Simulation summary

PET-OMAD-S (machine-learned potential) predicts that CaCu2Al [R-3m] has an elastic constant C44 of 14.57 GPa, a Poisson's ratio (Hill average) of 0.269, a longitudinal speed of sound in a polycrystal of 4.712 km/s, a transverse speed of sound in a polycrystal of 2.651 km/s and an elastic Debye temperature of 329.9 K.

r²SCAN gives AgCu2Pt [Ama2] a density of 12.75 g/cm³, a mean distance to the nearest neighbour of 2.605 Å, a lattice constant a of 4.418 Å, a lattice constant b of 9.532 Å, a lattice constant c of 5.319 Å and a mean distance from the Pt site to its 12 nearest neighbours of 2.706 Å.

r²SCAN gives CsK4CuO2S [P4/mmm] (remark: doubtful) a hole mass (harmonic mean over directions) of 3.838 m_e.

HSE12 gives Y2RuNi [P4/mmm] a lowest optical phonon at the zone centre (negative if imaginary) of 88.30 cm⁻¹.